First-principles data

Compound, Space group, System, Functional, Longitudinal modulus used as AMSET input [GPa]
strontium hydride, "P63/mmc, hexagonal", -, strained cells' stresses (r2SCAN+rVV10), 81
Be2GeO4, "I-42d, tetragonal", "temperature: 300, bands: hse06, carriers: electrons, doping: 19", strained cells' stresses (r2SCAN), 329